Nb diffusion along the Σ13 (431)[-111] symmetric tilt grain boundary in bcc Mo by GGA-PBEsol (remark: the same calculation in r2SCAN missed its lab check) → Em of the Nb–vacancy complex on Mo sites, ∥ [-111] 1.56 eV, Em of the Nb–vacancy complex on Mo sites, ∥ [2-57] 1.82 eV, Em(Nb_i) along [-111], interstitial or interstitialcy 1.60 eV, Em(Nb_i) along [2-57], interstitial or interstitialcy 1.60 eV